DFT results

We ran r2SCAN on r2SCAN+rVV10 geometries on a surface Rh atom (bonded to 9 Rh, and to O and C of the adsorbate; level with the adsorbate-free surface's top heavy atom; one of 2 alike) beside intact adsorbed dicobalt hexacarbonyl tert-butylacetylene on bare Rh(111) slab (coverage 1.01 × 10¹⁴ cm⁻²) (remark: at best metastable, as a reacted form is lower) and found that its Bader charge of Rh (ground state) is 0.16 e and its Bader charge of Rh (with the core hole, counting its charge) is 0.01 e.